Computed values

## Sr$_{2}$AgB$_{2}$O$_{6}$ (space group C2/m, monoclinic), evaluated at temperature T = 600 K
DFT (r2SCAN) results
median speed (heat carriers along the best direction): 2.2 km/s
median lifetime (heat carriers along the best direction): 0.83 ps

## Zr$_{6}$ON (space group R32, rhombohedral)
DFT (r2SCAN) results
superconducting temperature at other mu star (0.10): 3.5 K
superconducting temperature at other mu star (0.16): 1.2 K